Computed values

[r²SCAN] (0 0 1)-oriented tetragonal DyRhIn5 surface in P4/mmm, 2 In termination above Rh and, on the other side, DyIn termination above 2 In: surface energy averaged over both terminations = 0.97 J m⁻², mean surface stress (fxx + fyy)/2 (tension positive) = 1.5 N/m
[r²SCAN+rVV10] La6SbP2Te3 in C2/m, (100) surface, ending in La over SbTe and, on the other side, ending in Te over LaP: surface energy averaged over both terminations = 0.66 J m⁻², mean surface stress (fxx + fyy)/2 (tension positive) = 0.9 N/m
[r²SCAN] (0 1 0)-oriented orthorhombic ScPtZn surface in Cmcm, 2 Zn termination above Pt and, on the other side, Pt termination above Sc: surface energy averaged over both terminations = 1.44 J m⁻², mean surface stress (fxx + fyy)/2 (tension positive) = 1.3 N/m
[r²SCAN] LaRhAs in I41md, (101) surface, ending in La over Rh and, on the other side, ending in La over As: surface energy averaged over both terminations = 1.23 J m⁻², mean surface stress (fxx + fyy)/2 (tension positive) = 1.0 N/m
[r²SCAN] Sc5TiZn6 in Cmmm, (001) surface, ending in 3 Zn over Sc2Ti and, on the other side, ending in 3 Sc over 3 Zn: surface energy averaged over both terminations = 1.63 J m⁻², mean surface stress (fxx + fyy)/2 (tension positive) = 1.4 N/m
[r²SCAN] (1 0 3)-oriented tetragonal ScNiCuSi2 surface in I-4m2, Ni termination above Si and, on the other side, Cu termination above Si: surface energy averaged over both terminations = 1.58 J m⁻², mean surface stress (fxx + fyy)/2 (tension positive) = 0.7 N/m
[r²SCAN] Hg-1212 (Ba2CaCu2HgO6), (0 0 1) facet, O termination above Ba and, on the other side, Hg termination above O: surface energy averaged over both terminations = 1.06 J m⁻², mean surface stress (fxx + fyy)/2 (tension positive) = 1.0 N/m
[r²SCAN] (1 1 -1)-oriented monoclinic ordered Ga0.125Al0.875N surface in Cm, 2 Al termination above 2 N, 2 N and 2 Al and, on the other side, GaAl termination above 2 N: surface energy averaged over both terminations = 3.32 J m⁻², mean surface stress (fxx + fyy)/2 (tension positive) = -0.7 N/m